DFT results

Crystal  Space group  Theory  Remark  Result
intermetallic MgNi₄Al₈  I4/mmm, tetragonal  r²SCAN  metallic, and in good metals electrons carry most of the heat  Pugh's ductility index (B/G) 1.71; compressional wave velocity 7.29 km/s; transverse sound velocity 4.18 km/s; mean sound speed 4.64 km/s; θ_D 576 K; minimum phonon thermal conductivity 1.5 W/mK
scandium hafnium zirconium nitride Sc₃Hf₂ZrN₆  C2/m, monoclinic  r²SCAN  -  C11 484 GPa; C12 116 GPa; C13 126 GPa; C22 484 GPa; C23 126 GPa; C33 465 GPa